{"formula": "amorphous InGaZnO4 cooled from the melt at 270 K/ps", "case": "O atom (bonded to 2 In, 1 Ga and 1 Zn; 3.45 Å from the defect) at an O vacancy (charge +2; the missing O was bonded to 2 In and 2 Zn; nearest metals Zn at 1.6 Å, Zn at 1.9 Å, In at 2.5 Å, In at 2.6 Å and Ga at 3.0 Å)", "xc": "r²SCAN", "remark": "such values missed their lab check; a learned potential made the glass; includes a lasting rearrangement of the glass", "nuclear quadrupole coupling constant C_Q of ¹⁷O [MHz]": 2.71, "electric field gradient asymmetry parameter": 0.37}
{"formula": "amorphous mixed oxide of indium, gallium and zinc in the atomic proportions 1:3:2", "case": "O atom (bonded to 1 In and 3 Zn at 1.94 to 2.17 Å), defect-free, quenched sample 1", "xc": "r2SCAN with semicore states", "remark": "such values missed their lab check; a learned potential made the glass", "nuclear quadrupole coupling constant C_Q of ¹⁷O [MHz]": 1.47}